DFT results

## Mg2InSbO6 (R3, no. 146)
r2SCAN meta-GGA results
maximum phonon frequency: 729 cm⁻¹
highest LO phonon frequency at Γ: 729 cm⁻¹
average phonon frequency ⟨ω⟩: 384 cm⁻¹
first-moment Debye temperature: 737 K
largest phonon band gap: 36 cm⁻¹
ZPE: 71.4 meV/atom

## Cu3TaSe2S2 (Cmm2, no. 35)
r2SCAN meta-GGA results
maximum phonon frequency: 415 cm⁻¹
highest LO phonon frequency at Γ: 415 cm⁻¹
average phonon frequency ⟨ω⟩: 179 cm⁻¹
first-moment Debye temperature: 343 K
largest phonon band gap: 111 cm⁻¹
ZPE: 33.3 meV/atom

## BaZnCl4 (Pbcn)
r2SCAN+rVV10 results
maximum phonon frequency: 321 cm⁻¹
highest LO phonon frequency at Γ: 319 cm⁻¹
average phonon frequency ⟨ω⟩: 145 cm⁻¹
first-moment Debye temperature: 278 K
largest phonon band gap: 51 cm⁻¹
ZPE: 26.9 meV/atom

## ordered In0.25Al0.75Te (P63mc, no. 186)
r2SCAN+rVV10 results
maximum phonon frequency: 434 cm⁻¹
average phonon frequency ⟨ω⟩: 164 cm⁻¹
first-moment Debye temperature: 315 K
largest phonon band gap: 53 cm⁻¹
ZPE: 30.6 meV/atom
specific heat at constant volume at 298 K: 0.263 J/g·K